Simulation summary

1. lone Mg atom on a free-standing graphene membrane with a divacancy, 4 of its perimeter carbon atoms being replaced by O: r²SCAN+rVV10 (remark: this method missed its lab check; the top is a crossing of two electronic states; may not be converged) transition-state energy for penetration relative to the free atom -0.68 eV, saddle-point energy for Mg permeation through the sheet, relative to bulk Mg 1.13 eV, energy of the penetration transition state referenced to the adatom on the pristine sheet -0.54 eV
2. one Nb atom on free-standing monolayer 1T-PtSe2 with one Se vacancy in the upper face: RPBE on r²SCAN+rVV10 geometries (remark: the same calculation in r2SCAN+rVV10 missed its lab check) transition-state energy for penetration relative to the free atom -2.67 eV
3. one Cr atom on free-standing monolayer 1H-MoS2 with O in place of one S of the upper face: RPBE on r²SCAN+rVV10 geometries (remark: the same calculation in r2SCAN+rVV10 missed its lab check; the path crosses beside the opening) transition-state energy for penetration relative to the free atom 1.78 eV, energy of the penetration transition state referenced to the adatom on the pristine sheet 2.62 eV
4. one Mo atom on free-standing monolayer 1H-MoSe2 with a vacancy of one Mo and three of its Se neighbours (cut from the upper face): rev-vdW-DF2 on r²SCAN+rVV10 geometries (remark: the same calculation in r2SCAN+rVV10 missed its lab check; a lower path may be missing) transition-state energy for penetration relative to the free atom -6.13 eV, energy of the penetration transition state referenced to the adatom on the pristine sheet -5.02 eV
5. one W atom on a substrate-free 1T-PtS2 single layer with an isolated S vacancy in the upper atomic plane of S: r²SCAN+rVV10 (remark: this method missed its lab check) transition-state energy for penetration relative to the free atom -2.44 eV, saddle-point energy for W permeation through the sheet, relative to bulk W 5.92 eV
6. Hf single atom on pristine InSe monolayer, free-standing: rev-vdW-DF2 on r²SCAN+rVV10 geometries (remark: the same calculation in r2SCAN+rVV10 missed its lab check; the atom pulls one of the sheet's from its place) transition-state energy for penetration relative to the free atom -3.55 eV
7. single zirconium adatom on suspended monolayer MoS2 (1H polytype) without defects: r²SCAN+rVV10 (remark: this method missed its lab check) transition-state energy for penetration relative to the free atom -0.33 eV, saddle-point energy for Zr permeation through the sheet, relative to bulk Zr 5.63 eV
8. single Zr atom on free-standing graphene with a six-atom vacancy (one ring removed) whose 6 edge atoms are each terminated by one H: r²SCAN+rVV10 (remark: this method missed its lab check) transition-state energy for penetration relative to the free atom -1.42 eV, saddle-point energy for Zr permeation through the sheet, relative to bulk Zr 4.54 eV, energy of the penetration transition state referenced to the adatom on the pristine sheet 0.44 eV